Simulation summary

formula  case  theory  net Hirshfeld charge on the Co atom [e]  net Hirshfeld charge on the amido (NH2) group [e]  ligand Hirshfeld charge, N,N'-diisopropylacetamidinate [e]  Hirshfeld spin population on the Co atom  Hirshfeld spin population on the NH2 ligand  Hirshfeld spin population on the N,N'-diisopropylacetamidinato ligand
gaseous Co(NH2)(iPr-amd)⁻  triplet, anion of: amido(N,N'-diisopropylacetamidinato)cobalt  ωB97X-D3(BJ)  -0.01  -0.41  -0.58  1.93  0.04  0.03